Crystal, System, Method, Remark, Quadrupole coupling constant C_Q of ¹¹⁵In [MHz]
a-InGaZnO4 obtained at a quenching rate of 3 K ps⁻¹, "In atom (bonded to 5 O; 3.42 Å from the defect) at interstitial H (charge +1; as a hydroxyl; nearest metals Zn at 2.4 Å, Zn at 2.5 Å, In at 2.6 Å, In at 2.8 Å and Ga at 3.3 Å)", LAK on r2SCAN geometries, "such values missed their lab check, which had only other elements; a learned potential made the glass", -186